Simulation summary

1. single Nb adatom at a densely packed step edge of Al(100): r2SCAN+rVV10 (remark: this method missed its lab check on barriers; the adatom is metastable, as it's lower once it enters or rearranges the surface; it may sink or react before it hops; functionals disagree on its spin) E_d for hopping along the lower side of the step edge 0.326 eV, step-edge crossing barrier for a downward hop, referenced to the adatom at the upper edge 1.772 eV, step-descent barrier by exchange, from the upper step edge 0.087 eV
2. lone Pt adatom at a square-microfaceted A step on Hf(0001): transition-state theory on r2SCAN+rVV10 with PBEsol's prefactor (remark: this method missed its lab check on barriers; the slab's magnetism may be an artefact) jump rate per path parallel to the step at its foot, 25 °C 0.25 s⁻¹, jump rate per path parallel to the step at its foot, 100 °C 100 s⁻¹, jump rate per path parallel to the step at its foot, 250 °C 95000 s⁻¹, jump rate per path parallel to the step at its foot, 400 °C 4.2e+06 s⁻¹
3. aqueous cleavage of the Si-O bond of SiH(SiH3)2-OH (a cluster model of silicon) by acid hydrolysis with H3O⁺, 3 additional explicit water molecules, 1 M etchant, associative mechanism: r2SCAN-D4/SMD//B3LYP-D4 (remark: this method missed its lab check; probably too high, as the hydronium must stay beside the bond) Gibbs free energy of activation ΔG‡ at 25 °C for the greatest climb from the reactants or any previously reached minimum 55.6 kJ/mol, log10 k (Eyring, per bond, k in s⁻¹, 25 °C, 1 M etchant) 3.1
4. bare rutile TiO2(110), surface O atom (bonded to 2 Ti, and to Si of the adsorbate; 0.1 Å above the adsorbate-free surface's top heavy atom) beside the adsorbed product of the step SiH3(NiPr2) → SiH3* + NiPr2*, coverage 0.87 per nm²: r2SCAN on r2SCAN+rVV10 geometries (remark: the product may have lower forms) Q_Bader of O (ground state) -1.47 e, Bader charge on core-ionised O, counting the hole's positive charge -0.88 e
5. Ge(100)-2×1 with the dangling bond of every dimer atom saturated by one H, etch step (*Ge)2(*GeH)Ge(OH) + H2O(g) + H2O(g) → (*Ge)(*GeH)Ge(OH)2 + *GeH + H2O(g) (H2O breaking the Ge-Ge back bond, with a second H2O as the proton's relay), supercell cross-section 1.28 nm²: HSE06-D3(BJ)//r2SCAN+rVV10 with a ωB97M-V cluster correction (remark: not checked against measurements) total adsorption energy of the two co-adsorbed reactants (negative for exothermic adsorption) -0.94 eV, relative energy of the separated products (separated reactants = 0) 0.47 eV, reaction energy before product desorption (relative to isolated reactants) -0.01 eV, desorption energy of the gas-phase product 0.48 eV
6. amorphous In-Ga-Zn oxide (In:Ga:Zn = 2:1:3), O atom (bonded to 1 In, 1 Ga and 2 Zn; 2.75 Å from the defect) at an O vacancy (charge +2; the missing O was bonded to 2 In and 1 Zn; nearest metals In at 2.3 Å, In at 2.5 Å, Zn at 2.8 Å, Ga at 2.9 Å and Ga at 3.0 Å): LAK on r2SCAN geometries (remark: such values missed their lab check; a learned potential made the glass) C_Q (e²qQ/h) of ¹⁷O -4.15 MHz
7. Cl-terminated Si0.5Ge0.5(100)-(2×1) (one Cl per dimer atom), surface Ge atom (bonded to 3 Si, and to C of the adsorbate; 1.9 Å below the adsorbate-free surface's top heavy atom) beside reacted GaEt3 (split into C4H10ClGa (with Cl from the slab, on Cl) and C2H5 (on Ge)), surface coverage 0.82 nm⁻²: r2SCAN ΔSCF on r2SCAN+rVV10 geometries (remark: its lab check passed, but had no case like this; one random arrangement of the alloy; a 3p hole stands in for the 3d one; other products may be lower) Ge 3d5/2 BE (vs. E_vac of the adsorbate-free surface, one-point calibration to experiment) 35.00 eV, Ge 3d5/2 binding energy shift relative to the substrate peak 0.02 eV, Ge 3d5/2 XPS shift due to initial-state effects, measured from the substrate's own peak -0.16 eV, final-state relaxation term in BE(Ge 3d5/2) − BE(substrate Ge 3d5/2) 0.18 eV
8. (-111)-oriented monoclinic ZrO2 after surface hydroxylation (4.5 × 10¹⁴ OH/cm² in bridging sites), C atom (bonded to 3 H and N; C-N 1.45 Å) of intact adsorbed Zr(NMe2)4, surface coverage 0.75 nm⁻²: r2SCAN+rVV10 (remark: a bond of the surface opens) smallest bonded C–H distance 1.10 Å, max. C-H bond distance 1.11 Å, perpendicular height above the outermost heavy atom of the adsorbate-free substrate 3.9 Å
9. α-cristobalite SiO2(101) slab bearing 4.9 single silanols (≡Si-OH) per square nanometer of surface, band of the bend of OH bonded to Si (mixed with the bend of OH bonded to Ga; the lower in wavenumber of 2 such; 2 modes per cell) at the reacting site before the step Ga-O-H* + HfCl4 → Ga-O-HfCl3* + HCl (earlier: GaMe3 binds at O-H and loses Me as CH4, then H2O replaces the grafted group's Me with OH, releasing CH4 (twice)), supercell cross-section 1.6 nm²: r2SCAN+rVV10 portion of the band attributable to the stated motion 50 %
10. a-InGaZnO (In:Ga:Zn = 1:3:2), Ga atom (bonded to 5 O at 1.81 to 2.35 Å), sample 6, generated by quenching, no defect introduced: HSE06 on r2SCAN geometries (remark: such values missed their lab check; a learned potential made the glass; the sign means little, as η is near 1) C_Q (e²qQ/h) of ⁷¹Ga -20.1 MHz
11. the aqueous oxidation of the Si-Si bond of SiH2(SiH3)-SiH3 (a cluster model of silicon) by H2O2, 6 further explicit waters, etchant at 1 mol/L, multistep oxidation: ωB97M-V/C-PCM//B3LYP-D4 (remark: this method missed its lab check; the change with temperature is unreliable) log10 k (Eyring, per bond, k in s⁻¹, 80 °C, 1 M etchant) -8.4
12. RhAl (rhodium aluminide) in Pm-3m, no. 221, P at an interstitial site (P_i), P absorbed from P2 gas into its preferred site, coordinated to 2 Al and 4 Rh: RPBE on rescaled r2SCAN geometries (remark: not checked against measurements; the small cell strains the interstitial, raising its energy) dissolution energy neglecting zero-point vibrations 4.44 eV, heat of solution with the ZPE correction calculated in r2SCAN 4.50 eV
13. amorphous ternary oxide containing indium and zinc in a mole ratio of 5 to 1, In atom (bonded to 6 O; to 5 O without the defect; 2.87 Å from the defect) at an O vacancy holding one H (charge +1; as H on metal; the missing O was bonded to 4 In; nearest metals In at 2.0 Å, In at 2.3 Å, In at 2.5 Å, In at 2.9 Å and Zn at 3.4 Å): LAK on r2SCAN geometries (remark: such values missed their lab check, which had only other elements; a learned potential made the glass) ¹¹⁵In quadrupolar coupling constant C_Q -287 MHz
14. CN adlayer on Al-terminated D0₂₃ ZrAl3(110), cell cross-section 1.47 nm^2: rev-vdW-DF2 (remark: not checked against measurements; the surface itself rearranges; at best metastable in rev-vdW-DF2; lies above a mixture of thinner and denser layers in rev-vdW-DF2) adlayer formation energy per adsorbate at 5.4 nm⁻², from CH4(g), NH3(g) and H2(g) 2.08 eV
15. interstitial-type F defect near the boundary of non-crystalline HfO2 on non-crystalline InGaZn4O7, 0.4 Å from interface 2 in a-InGaZn4O7, bonded to 2 Hf for q = +1 and to 1 Hf for q = -1: HSE06 (remark: one site in one model; a metastable level; the glass itself may hold the carrier; includes a wider rearrangement of the stack; the defect moves or rebonds away from this site; not converged with the cell's size; its depth differs with its charge; this method missed its lab check; includes rebonding) Franck–Condon (vertical) transition level from charge 0 to -1, above E_v of a-InGaZn4O7 2.98 eV, structural relaxation energy after vertical charging, q = 0 to q = -1 2.08 eV, mass-weighted displacement ΔQ between charge states 0 and -1 23.2 amu^½ Å
16. H stripping from AlH3(N(CH3)3)* to AlH2(N(CH3)3)* + H* on Ru(0001) precovered with 11.8 F per nm², cell cross-section 1.02 nm^2: harmonic transition-state theory on RPBE//rev-vdW-DF2 (remark: the saddle has no imaginary mode on a rigid slab; any barrier to entering the layer is left out; the saddle is mainly another motion than the bond's breaking; may be too fast, as any rise to the separated fragments isn't counted) log10 of the unblocked reaction probability per gas-surface encounter at 300 °C (no blocking by the layer) 0.0
17. beta-trisilicon tetranitride, Cd substitutional on Si (Cd_Si), charge -1, spin 1/2, about Cs symmetry, nucleus: Si with 4 N at 1.72 to 1.73 Å, 1.73 Å from the atom with the most spin, the lower in isotropic coupling's size of 2 such: PBEsol on HSE06 geometries spin-up minus spin-down electron count in the atom's Voronoi cell 0.009 electrons
18. interstitial hydrogen near the interface between HfSiO4 and Si(001), 0.6 Å into the Si from interface 1, the upper (001) face of Si against HfSiO4, bonded to 1 O at charge +1, bonded to 2 Hf at charge -1: HISS (remark: one site in one model; its depth differs with its charge; the same calculation in HSE06 missed its lab check) defect effective U parameter centered on charge state 0 -1.80 eV
19. bare (001) face of silicon in its (2×1) phase, reaction SiHCl3(g) → SiCl3* + H* (dissociative adsorption) at facing atoms of two dimer rows (bare Si and bare Si), slab area 2.36 nm² per cell: r2SCAN+rVV10 (remark: a bare dimer is flat rather than buckled in some state; its k-points omit Γ, so the gap may be too wide) slab HOMO energy vs. vacuum before reaction -5.35 eV, E_LUMO of the slab vs. vacuum (before the step) -4.77 eV
20. a-InGaZnO (In:Ga:Zn = 1:4:1), O atom (neighbours Ga at 1.82 Å (which has 4 O), Ga at 1.84 Å (4 O), Ga at 2.11 Å (5 O)), undefected host, quenched structure no. 2, broadening width 1 eV, energies corrected to reproduce the experimental peak in ZnO: r2SCAN with a full core hole (remark: not checked against measurements; a learned potential made the glass) X-ray absorption cross-section σ at O K-edge peak 1 of 2 1.23 Mb, X-ray absorption cross-section σ at the 2nd of 2 O K-edge peaks 0.86 Mb
21. a-InGaZnO (In:Ga:Zn = 1:2:1), O atom (bonded to 1 In, 1 Ga and 1 Zn; 3.93 Å from the defect) at an O vacancy holding two H (charge +2; as one H on metal and a hydroxyl; the missing O was bonded to 2 In, 1 Ga and 1 Zn; nearest metals Zn at 2.0 Å, In at 2.2 Å, In at 2.3 Å, Ga at 2.5 Å and In at 3.4 Å): LAK on r2SCAN geometries (remark: such values missed their lab check; a learned potential made the glass) C_Q (e²qQ/h) of ¹⁷O 4.81 MHz
22. Ga vacancy near the Al2O3/As-terminated In0.5Ga0.5As(001) interface, IF 1, upper As-terminated (001) In0.5Ga0.5As face against Al2O3, depth 2.4 Å in In0.5Ga0.5As, NN: 4 As: HSE06 (remark: one site in one model; one charge is only metastable; includes a wider rearrangement of the stack; the carrier is trapped on other atoms nearby; not converged with the cell's size; this method missed its lab check) energy of the -1/-2 transition level relative to the valence-band edge of In0.5Ga0.5As 0.95 eV, E_C − E_t (-1/-2, In0.5Ga0.5As) -0.43 eV, ε(-1/-2) − E_VBM, a-Al2O3 5.02 eV, E_c − E(-1/-2), amorphous Al2O3 0.42 eV, energy of the -2/-3 transition level relative to the valence-band edge of In0.5Ga0.5As 0.59 eV, E_C − E_t (-2/-3, In0.5Ga0.5As) -0.07 eV
23. bare monoclinic HfO2(-111), reaction SiH3(NSi2H6) → SiH3* + NSi2H6* (dissociative adsorption), 1.31 nm² cell: RPBE//r2SCAN+rVV10 (remark: r2SCAN+rVV10 missed its lab check on barriers; a higher saddle may lie on the way) activation energy from the adsorbed state 0.10 eV, ΔE_TS (vs. separated reactants) 0.36 eV, reverse activation barrier E_a,r 0.73 eV, overall barrier height, max(E_j − E_i) over all states i and later states j 0.36 eV
24. BaTiO3 in the perovskite structure with 1 La and 1 Ga substituting for Ba and Ti, respectively, per 8 f.u., one special quasirandom structure, stress-free geometry, space group R3m, pseudocubic a ≤ b ≤ c, mechanically clamped single domain at 0 K: r2SCAN+rVV10 with PBEsol's Born charges and ε∞ (remark: this method missed its lab check; the cell is polar, so this may be a frozen ferroelectric's response) average total (electronic + ionic) dielectric constant 73.9, static κ along the a axis 73.9, static permittivity in the b direction 73.9, static dielectric tensor component ε_cc 73.9
25. Cl on O's site in a stack of amorphous ZrO2 between TiN(001) electrodes with 5.2 more O per nm², interface 1, 2.1 Å from the electrode's outermost plane, site bonded to 1 Ti and 2 Zr, 8.6×10¹³ /cm²: r²SCAN (remark: one site in one model; includes a wider rearrangement of the stack; not checked against measurements) defect formation energy at the electrode Fermi level, referenced to Cl2 and O2 molecules 3.15 eV
26. CaF2 (calcium difluoride) in Fm-3m, no. 225, vacant Ca site (Va_Ca), μ_tot(q = 0) = 0 μB, μ_tot(q = -1) = 1 μB: HSE06 (remark: a lower electronic state was found; other motions may carry the capture; one vibration describes it poorly; such barriers missed their lab check, and real ones can be far lower) E_b (Marcus), electron capture, q = 0 0.84 eV
27. attack of H2O2 on the oxidized tantalum nitride surface model TaO(OH)2-NHTaO(OH)2 in water that cleaves Ta–N and leaves O–O intact, extra explicit waters: 3, etchant: 1 M, path: new group binds to the metal first: PBE0-D3(BJ)/SMD//B3LYP-D4 (remark: this method missed its lab check; includes the metal's uptake of water; the metal may hold too few waters; forms with a further bridge, which can be much lower, were left out) Gibbs free energy of the product complex relative to the separated reactants at 25 °C -172.0 kJ/mol
28. AlN(10-10) with 1 ML of NH2 on Al and 1 ML of H on N (1 ML = one per top-layer atom of that element), Si atom (in Cl3Si; bonded to 3 Cl, and to 2 N of the surface) of the adsorbed product of the step N-H* + SiCl4 → N-SiCl3* + HCl, surface coverage 1.08 nm⁻²: r2SCAN ΔSCF on r2SCAN+rVV10 geometries (remark: its lab check passed, but had no case like this; the product may have lower forms) Si 2p3/2 BE (vs. E_vac of the adsorbate-free surface, one-point calibration to experiment) 106.38 eV
29. orthorhombic perovskite lead(II) zirconate in Pbam, no. 55, Gd substitutional on Pb (Gd_Pb), at the 4h position with 8 O nearest neighbours, average bond length 2.73 Å: HSE06 (remark: the carriers may be the host's own; this method missed its lab check) highest stable charge state 1 e
30. protolytic cleavage of a ligand from NbBr5 by CH3CH(CH3)OH yielding Nb(CH3CH(CH3)O)Br4 and HBr in the gas phase: PW6B95-D3(BJ)//ωB97X-D3(BJ) (remark: the same calculation in ωB97M-V missed its lab check on transition metals' reaction enthalpies) enthalpy change of the reaction at 298 K -40.3 kJ/mol
31. atomic F adsorbed on Al-terminated γ-TiAl(110) precovered with 17.5 Al per nm², 1.37 nm² cell: RPBE//rev-vdW-DF2 (remark: the same calculation in rev-vdW-DF2 missed its lab check on clean surfaces) E_ads (negative if bound) -5.14 eV, ΔE_ads relative to the clean surface (positive = weaker adsorption) -0.28 eV
32. Ge4SeS3 in P-1, no. 2, Pd at an interstitial site (Pd_i), ordered alloy: r2SCAN+rVV10 with HSE06 band edges (remark: a lower state may be missing; a further charge may be stable; a charge may not be stable) highest stable charge state 2 e